First-principles data

thortveitite-type manganese(II) pyrophosphate
functional: LDA
net spin moment: 0.91 μ_B/atom

Co2InMg (P4/mmm, #123)
functional: PBEsol
crystal density: 7.716 g/cm³
⟨dNN⟩: 2.619 Å
lattice parameter a: 4.245 Å
cell parameter along the c axis: 3.069 Å
average distance from the In site to its 14 nearest neighbors: 2.793 Å

Fe2In3Y4 (P2/m, #10)
functional: r2SCAN
E_form: -0.37 eV atom⁻¹

ordered ZnS0.5Se0.5 (Cm, #8), +0.5% [100] uniaxial strain
functional: MACE-MPA-0 (machine-learned potential)
volume per atom: 22.1 A^3/atom

Co3FeTi4 (I4/mmm, #139), I4/mmm ordering, 50% unlike pairs
functional: BEEF-vdW
electronic DOS in a window of about ±0.4 eV centered on the Fermi energy: 0.895 states/eV per atom
DOS spin polarization near EF: 29.40 %
highest spin moment of any atom: 0.857 μB

Hf2S4Se6Sn3 (P3m1, #156), +1.5% (0001) biaxial strain, out-of-plane dimension fixed
functional: B3LYP
calculated minimum direct band gap: 2.215 eV

HfSiO4 (Cmmm)
functional: QSGW
calculated Eg: 5.05 eV
expt.: HfSiO4 (amorphous): band gap = 6.0 eV

ordered Cs2AgAs0.5P0.5 (Amm2, #38)
functional: PBEsol
remark: doubtful
CBM effective mass: 0.36 m₀

PdAu2 (Fmmm)
functional: r2SCAN
volume per atom: 16.7 A^3/atom

Al4CaSc (Pmma, #51)
functional: SevenNet-l3i5 (machine-learned potential)
remark: without LO-TO splitting
highest phonon wavenumber at q = 0 (without LO–TO splitting): 359 1/cm

CdSSn (P3m1, #156)
functional: r2SCAN
electronic DOS in a window of about ±0.2 eV centered on the Fermi energy: 0.315 states/eV per atom
avg. Fermi velocity vF: 7.379 10⁵ m/s

MoS4Zr (C2/m, #12)
functional: LDA
volume per atom: 18.3 A^3/atom

Ca2H2O3 (P-3m1, #164), +1.6% [11-20] uniaxial strain
functional: ωB97X
calculated Eg: 10.30 eV

In3Ni4Sn3 (P2/c, #13)
functional: HSE06
E_form: -0.19 eV atom⁻¹

Ag3Al5 (Pmmm, #47)
functional: MS-PBEl
volume per atom: 16.6 A^3/atom

Be3S4Te2Zn3 (P3m1, #156)
functional: PET-OMat-S (machine-learned potential)
K0: 65 GPa

MoS2Se4Ta2 (P3m1, #156)
functional: HSEsol
electronic DOS in a window of about ±0.2 eV centered on the Fermi energy: 0.348 states/eV per atom

Zn3SiGe2C3S3 (P31m), P31m order with 67% unlike pairs
functional: r2SCAN
lattice parameter a: 5.842 Å
cell parameter along the c axis: 5.978 Å
crystal density: 4.715 g/cm³
⟨dNN⟩: 2.054 Å

GaIr3Mg2 (R-3m, #166)
functional: r2SCAN
crystal density: 11.95 g/cm³
⟨dNN⟩: 2.627 Å
lattice parameter a: 5.338 Å
cell parameter along the c axis: 11.74 Å
average distance from the Ir site to its 6 nearest neighbors: 2.610 Å

ordered Hf0.25Zr0.75O2 (P1, #1), (001) in-plane biaxial strain of +0.75%
functional: r²SCAN+rVV10
calculated Eg: 4.32 eV

BaCl4Sn (P4/mmm, #123)
functional: PBEsol
mh* (harmonic average over directions): 1.280 m₀
Voigt–Reuss–Hill shear modulus: 11.41 GPa
VRH Young's modulus: 31.17 GPa
elastic modulus C11: 55.26 GPa
elastic modulus C12: 34.44 GPa

MoN2Zr (P4/mmm, #123)
functional: MACE-MPA-0 (machine-learned potential)
E_form: -0.97 eV atom⁻¹

Al5Cr2V2 (Immm, #71), (001) in-plane biaxial strain of +2%
functional: LDA+SOC
electronic DOS in a window of about ±0.2 eV centered on the Fermi energy: 0.844 states/eV per atom
highest spin moment of any atom: 0.895 μB
largest magnitude of the atomic orbital moment μL: 0.004 μB

BiTaO4 (P2/c), on the lattice of InTaO4
functional: SevenNet-l3i5+D3(BJ) (machine-learned potential)
K0: 123 GPa

Cd3MnS3Se (P4/mmm)
functional: TM
remark: not the ground state
reflectance (589 nm): 29.62 %
refractive index at 589 nm: 3.385
refractive index at 193 nm: 1.496
absorption index k at 193 nm: 1.860

Ti2GaC (R3m)
functional: r2SCAN
elastic modulus C13: 62.97 GPa
elastic modulus C33: 290.3 GPa
elastic modulus C44: 99.13 GPa
isotropic Poisson ratio (VRH): 0.196
polycrystalline longitudinal elastic wave velocity vl: 7.429 km/s
transverse acoustic velocity vT in polycrystalline form: 4.568 km/s

C5Nb2Si2Ti (P3m1, #156)
functional: LDA
remark: doubtful: it includes the strain energy of another functional's geometry
E_form: 0.05 eV atom⁻¹

WCu2Al (P4/mmm)
functional: AM05
remark: without LO-TO splitting
highest phonon wavenumber at q = 0 (without LO–TO splitting): 310 1/cm

CsI3Ti (P63/mmc, #194)
functional: MACE-MPA-0 (machine-learned potential)
E_form: -1.20 eV atom⁻¹

InLa2O6Sc (P21/c, #14), under 9 GPa
functional: r2SCAN
volume per atom: 13.0 A^3/atom

BaHISe (P63mc, #186)
functional: DD-PBE0
calculated Eg: 5.23 eV

CsNa2P (Fm-3m, #225)
functional: LDA
K0: 26 GPa